DFT results

Formula, Space group, Method, "Holes' least distance to the next band, among the states near their edge [eV]", Hole mass in the lightest direction [mₑ], Hole mass in the heaviest direction [mₑ], Holes' distance to the next band at their edge [eV]
Bi3Cl4O4Y, Pmm2, r2SCAN+D4, 0.21, 0.76, 48.05, 0.32